Simulation summary

formula; space group; system; method; remark; result
amorphous indium gallium oxide with an atomic In:Ga ratio of 1:1; -; "In atom (neighbours O at 2.05, 2.09, 2.13, 2.18 and 2.20 Å; nearest metal In at 3.35 Å; 4.28 Å from the defect) at an O vacancy (charge +1; the missing O was bonded to 3 Ga; nearest metals Ga at 2.0 Å, Ga at 2.0 Å, Ga at 2.4 Å, In at 3.4 Å and Ga at 3.7 Å)"; LAK on r2SCAN geometries; "a learned potential made the glass; it may ionize in a larger cell; this form is never the stable one in HSE06"; "s-projected atomic spin population (PAW sphere) 0.002 electrons; p component of the local spin magnetization in the PAW sphere 0.000 electrons; on-site d spin population (PAW sphere) 0.000 electrons"
dissociation of SiCl2N(C(CH3)(NCH3))(CH3)* into SiClN(C(CH3)(NCH3))(CH3)* and Cl* on Si-terminated NiSi2(111); -; -; optB88-vdW//rev-vdW-DF2; not checked against measurements; Δ_rE for separately adsorbed species -0.17 eV
clean CoSi2(111) surface with Si–Co–Si trilayer termination; -; "C atom (in C4CoO4; bonded to O and Co; C-O 1.14 Å, C-Co 1.78 Å; one of 4 alike) of reacted Co2(CO)8 (split into 2 × C4CoO4 (on Co and Si)), adsorbed at an areal density of 0.91/nm²"; r2SCAN ΔSCF on r2SCAN+rVV10 geometries; "its lab check passed, but had no case like this; other products may be lower"; carbon 1s electron binding energy below the Fermi level after calibration against a single experimental peak 286.63 eV
vanadium disilicide; P6222, #180; interstitial H (H_i) diffusion; RPBE on rescaled r2SCAN geometries; not checked against measurements; "migration energy E_m along [001] excluding zero-point energy 0.39 eV; diffusion barrier along [001] with r2SCAN zero-point correction 0.34 eV"
AlMe2Cl adsorbed on GaN(10-10), with one OH on each top Ga and one H on each top N; -; coverage 1.01 per nm², intact; r2SCAN+rVV10; "not checked against measurements; counts from the monomer, though the vapour can be largely dimers"; E_ad (negative values indicate attraction to the surface) -1.95 eV
Si(100)-(2×1), with one Cl on each dimer atom; -; "etch step (*O)(*Si)(*SiCl)SiCl + HCl(g) → (*O)(*SiCl)SiCl2 + *SiH (HCl breaking the Si-Si back bond; O inserted in one of its back bonds), 1.18 nm² cell"; rev-vdW-DF2//r2SCAN+rVV10; "r2SCAN+rVV10 missed its lab check on barriers; a lower path may exist"; "intrinsic activation barrier (referenced to the adsorbed reactants) 1.77 eV; transition-state energy relative to the separated reactants 1.63 eV; E_a (reverse) 2.16 eV; overall forward barrier (maximum energy rise between any two states in reaction order) 1.77 eV"
SiO2(101) (α-cristobalite, single SiOH: 4.9 nm⁻²); -; "Hf atom (in C9H16HfN2; bonded to 2 N and 5 C, and to O of the surface) of the adsorbed product of the step O-Hf(C5H5)(NMe2)2* + H → O-Hf(C5H5)(NMe2)(NMeCH2)* + H2 (earlier: HfCp(NMe2)3 binds at O-H and loses NMe2 as HNMe2), adsorbed at an areal density of 0.61/nm²"; PBEsol ΔSCF on r2SCAN+rVV10 geometries; "its lab check passed, but had no case like this; its calibration, in a metal, may not carry over; the product may have lower forms; less sure for a transition metal in a compound"; hafnium 4f7/2 ionisation energy referred to the adsorbate-free surface's vacuum level after calibration against a single measured line 20.90 eV
missing oxygen atom in amorphous In-Ga-Zn oxide with In, Ga and Zn in the atomic ratio 5:1:6; -; mean over O[3In+1Ga] environments; DFT-r2SCAN; "a learned potential made the glass; not checked against measurements"; ΔE_site relative to the average oxygen site (charge +2) -0.06 eV
transition state in the aqueous cleavage of the In-O bond of In(OH)2(H2O)-OSn(OH)3 (a cluster model of an oxide of In, Ga, Zn or Sn, such as IGZO or ITO) by OH⁻; -; "3 further explicit waters, etchant at 1 mol/L, hydrolysis; at this point: In-O breaks"; ωB97M-V/SMD//B3LYP-D4; -; "Wiberg bond order between the central In and the leaving O 0.06; intrinsic atomic orbital (IAO) charge on the In center 1.59 e; IAO charge on the leaving O -0.92 e"
amorphous gallium zinc oxide with an atomic Ga:Zn ratio of 5:1; -; "O atom (bonded to 1 Ga and 3 Zn; 3.79 Å from the defect) at an O vacancy holding one H (charge -1; as H on metal; the missing O was bonded to 2 Ga and 2 Zn; nearest metals Ga at 1.4 Å, Ga at 1.7 Å, Ga at 2.1 Å, Ga at 3.0 Å and Ga at 3.6 Å)"; DFT-r2SCAN; "not checked against measurements; a learned potential made the glass; metals trap two of the electrons, and in HSE06 such forms are almost never as stable as charge +1; without the cell's charged background, about 0.2 eV higher per unit of positive charge; with the core hole its sign may differ"; "initial-state O 1s core-level binding energy shift relative to the O average in the defect-free film -0.74 eV; defect-induced initial-state shift in the O 1s binding energy of the same atom -0.28 eV"
Ga vacancy near the interface of Al2O3 on GaN(0001); -; 3.4 Å deep in GaN from interface 1, the Ga-polar (0001) face of GaN in contact with Al2O3, 4-fold N coordinated; HISS; "one site in one model; a metastable level in HSE06; the defect moves or rebonds away from this site; includes a wider rearrangement of the stack; not converged with the cell's size; the same calculation in HSE06 missed its lab check"; +2/+1 trap level above the GaN valence band edge 3.51 eV
calcium difluoride; Fm-3m, #225; substitutional H impurity at the F site (H_F); r2SCAN with HSE06 band edges; a further charge may be stable; highest stable charge q 2 e
ordinary Hf–O bond in the vicinity of the interface of amorphous HfO2 on amorphous InGaZn4O7; -; 1.7 Å into the amorphous HfO2 from interface 2, total charge 0, reaction: among the atoms of Hf-O + HF, a step that breaks In-F, Zn-F, Hf-O, Hf-O and O-H and forms Zn-O, O-H, Hf-F and Hf-F; DFT-HSE06; "one path at one site in one model; a more direct path may be much lower; not checked against measurements"; "forward reaction barrier 2.05 eV; E_TS − E_FS 1.02 eV"
amorphous oxide with a metal composition of In:Ga:Zn = 1:3:2; -; O atom (of those within 4 Å) whose 1s level changes most at an O vacancy (charge 0); r2SCAN with half a core hole; "such values missed their lab check; a learned potential made the glass"; "average shift in the center of gravity of the O K-edge absorption spectrum relative to the same atom without the defect (16 sites) -0.09 eV; O K-edge absorption centroid shift relative to the same atom without the defect, minimum over 16 sites -0.50 eV; O K-edge XANES centroid shift vs. the same atom without the defect (max of 16 sites) 0.46 eV; spread (1 s.d.) of the shift in the centre of gravity of the O K-edge absorption among 16 sites 0.24 eV; mean O K-edge XAS centroid shift for the 4 sites bonded to 2 Ga and 1 Zn, relative to the same atom in the defect-free structure 0.07 eV; mean O K-edge XAS centroid shift for the 3 sites bonded to 1 Ga and 3 Zn, relative to the same atom in the defect-free structure -0.04 eV"
GaF3(01-12), fivefold site; -; ligand transfer F* + SiCl2(CH3)2 → Cl* + SiFCl(CH3)2, which hands Cl to a top Ga atom (originally bonded to 5 F), surface area of 2.01 nm² per cell; ωB97M-V//r2SCAN+rVV10; "r2SCAN+rVV10 missed its lab check on barriers; the ligand ends on another atom"; maximum energy climb along the path through desorption, from any state to a later one 0.92 eV
amorphous Si3N4, surface groups: 4.3 NH2/nm² + 4.3 NH/nm²; -; "reaction [C6H5S]* + MoCl5 → Cl* + [C6H5S]MoCl4 at a full inhibitor layer of benzenethiol (bound by PhSH + NH2* → C6H5S* + NH3; 3.4 per nm²), less one molecule per cell,, A = 1.16 nm² per cell"; r2SCAN+rVV10; "not checked against measurements; from a constrained structure, not a true saddle; its edge-sharing tetrahedra may be unusually reactive; one patch of a glass that a learned potential made; the slab has a lower form"; "transition-state energy relative to the separated reactants 0.92 eV; ΔE‡ (from the adsorbed state) 2.20 eV"
bare RuAl(110) surface; -; N atom (bonded to H and 2 C, and to Ru of the surface) of intact adsorbed HNEt2, adsorbed at an areal density of 1.00/nm²; r2SCAN+rVV10; -; "interatomic distance between bonded N and H atoms 1.02 Å; interatomic distance between bonded N and C atoms 1.49 Å; bond length between adsorbate N and surface Ru 2.31 Å; height above the topmost non-hydrogen atom of the adsorbate-free surface 2.5 Å"
gaseous ZnCl(OCH2CF3); -; -; PBE0-D3(BJ); -; "permanent electric dipole moment 1.88 D; E_HOMO -8.44 eV; calculated HOMO/LUMO gap, ΔE_H-L 7.06 eV; vibrational zero-point energy 127.5 kJ mol⁻¹; absolute entropy at 298 K (standard state) 402 J/(mol K); strongest infrared absorption peak, harmonic wavenumber 1216 cm^-1"
isolated neutral H–Fe diatomic system; -; lowest state found, impact parameter b = 0, vs. E_cm; scalar-relativistic CCSD(T); not checked against measurements; "distance of closest approach at 3 eV 0.984 Å; distance of closest approach at 10 eV 0.810 Å; distance of closest approach at 30 eV 0.619 Å; distance of closest approach at 100 eV 0.427 Å; distance of closest approach at 300 eV 0.2823 Å; distance of closest approach at 1000 eV 0.1526 Å"
F atom loss from gaseous SF2 to form SF; -; -; ωB97M-V//ωB97X-D3(BJ); not checked against measurements; bond dissociation energy at 0 K 3.89 eV
reaction Co(Cp)* + O* → Co* + cyclo[CH(O)CHCHCHCH]* on Co(0001); -; -; harmonic transition-state theory on optB88-vdW//rev-vdW-DF2; "the same calculation in rev-vdW-DF2 missed its lab check on barriers; the saddle is only one stage's, and another may be higher; a lower path, on which other bonds change too, may exist; DFT didn't follow the whole path"; "log10 of the site-normalized forward rate constant in s⁻¹ at unit coverages, 200 °C -12.6; log10 of the site-normalized forward rate constant in s⁻¹ at unit coverages, 300 °C -8.3; log10 of the site-normalized forward rate constant in s⁻¹ at unit coverages, 400 °C -5.3; log10 of the backward rate constant in site⁻¹ s⁻¹ at 300 °C and unit coverages 4.8"
Ge; Fd-3m; in tension along [210], other stresses relaxed; DFT-r2SCAN; -; "lateral strain in the [001] direction at 1% elongation -0.3 %; lateral strain in the [001] direction at 2.5% elongation -0.8 %; lateral strain in the [001] direction at 5% elongation -1.5 %; lateral strain in the [001] direction at 7.5% elongation -2.3 %; lateral strain in the [001] direction at 10% elongation -3.2 %; lateral strain in the [001] direction at 12.5% elongation -3.9 %"
amorphous Al2O3 with 7.2 OH/nm²; -; reaction O-H* + B2H6 → O-B2H5* + H2, 1.11 nm² surface unit cell, gas-phase pressure of 10 Pa; transition-state theory on ωB97M-V//r2SCAN+rVV10; "r2SCAN+rVV10 missed its lab check on sticking probabilities; a higher saddle may lie on the way; one patch of a glass that a learned potential made; other bonds change too; the slab has a lower form"; "log10 of the rate constant of the reverse reaction in s⁻¹ at 250 °C 0.0; log10 of the reaction probability per surface collision at 250 °C -6.8"
hydrolysis of the Mo–O bond in the MoO3 cluster model MoO2(OH)-OMoO2OH by H2O in aqueous solution; -; model with 3 extra explicit waters, bond hydrolysis in pure water; LC-ωPBE-D3(BJ)/SMD//B3LYP-D4; "this method missed its lab check; includes the metal's uptake of water; the metal may hold too few waters; forms with a further bridge, which can be much lower, were left out"; "ΔG_RC relative to isolated reactants (T = 25 °C) 7.0 kJ mol⁻¹; ΔG(separated reactants → product complex) at 25 °C 21.6 kJ mol⁻¹"